crystal, symmetry, case, observed, method, result
tetragonal La4SbTe7, P-4m2, "I_Te center (site 2 of 5), 1/14 substitution", -, r²SCAN, density of electronic states g(E) within roughly 0.4 eV on either side of the Fermi level 0.186 states/eV per atom
tetragonal KInTe2 (potassium indium telluride), I4/mcm, "(100)-oriented surface, film 12.8 angstroms in thickness", -, PBEsol+D3, CBM depth below vacuum 3.93 eV
cubic Ti-Nb compound TiNb3, Fm-3m, -, "Ti0.25Nb0.75 (alloy, Im-3m): Young's modulus = 104 GPa (298 K, dynamic impact)", MACE-MPA-0 (machine-learned potential), polycrystalline shear modulus in the Voigt-Reuss-Hill approximation 6.60 GPa; VRH-averaged elastic modulus E 19.47 GPa; elastic tensor component C11 170.4 GPa; elastic tensor component C12 114.9 GPa; elastic tensor component C44 0.94 GPa; Hill-averaged Poisson ratio 0.476
orthorhombic ScRhSi3 (scandium rhodium silicide), Cmmm, "Pt_Rh center, 25% Pt substitution", -, rVV10, density of electronic states g(E) within roughly 0.4 eV on either side of the Fermi level 0.393 states/eV per atom